According to r²SCAN+rVV10, methoxo(methyl)bis(methylcyclopentadienyl)hafnium adsorbed on SiO₂(101) in the α-cristobalite phase functionalized with Si-H groups at 4.9 nm⁻² (1.63 nm² cell) has a change in the cell's dipole moment on adsorption (positive if its positive end points outward) of -0.27 e Å, a zero-point correction to the adsorption energy of 0.02 eV and a harmonic entropy of adsorption (250 °C, 1 bar) of -198 J/(mol K).
According to r²SCAN+rVV10, aniline adsorbed on chlorinated m-HfO₂(1̄11) (2.3 terminal Cl/nm², 6.9 bridging Cl/nm²) (1.31 nm² cell) (remark: includes the strain of a crowded layer) has a change in the cell's dipole moment on adsorption (positive if its positive end points outward) of 0.20 e Å, a zero-point correction to the adsorption energy of 0.05 eV and a harmonic entropy of adsorption (250 °C, 1 bar) of -172 J/(mol K).
At the r²SCAN+rVV10 level, Mo(CO)6 adsorbed on bare TiN(100) (1.16 nm² cell) shows a change in the cell's dipole moment on adsorption (positive if its positive end points outward) of -0.69 e Å, a change in work function on adsorption of 1.03 eV, a zero-point correction to the adsorption energy of -0.01 eV and a harmonic entropy of adsorption (250 °C, 1 bar) of -222 J/(mol K).
According to r²SCAN+rVV10, bis(N,N'-diisopropylacetamidinato)cobalt adsorbed on clean Ru(0001) (1.57 nm² cell) (remark: the adsorbed molecule has a nearly broken bond) has a change in the cell's dipole moment on adsorption (positive if its positive end points outward) of 1.68 e Å, a change in work function on adsorption of -1.97 eV, a zero-point correction to the adsorption energy of -0.11 eV and a harmonic entropy of adsorption (250 °C, 1 bar) of -350 J/(mol K).